compound  case  theory  remark  overlayer-induced change in work function ΔW [eV]
clean Cu(111)  ordered monolayer of the phosphonic acid C11H26NO3P (R-PO(OH)2 → RPO3H* + ½ H2, R = 11-aminoundecyl), packing density 4.55 molecules/nm², 1 per supercell  optB88-vdW on rev-vdW-DF2 geometries  this kind of calculation missed its lab check; such changes were mostly too negative; noisy by about 0.05 eV  -0.41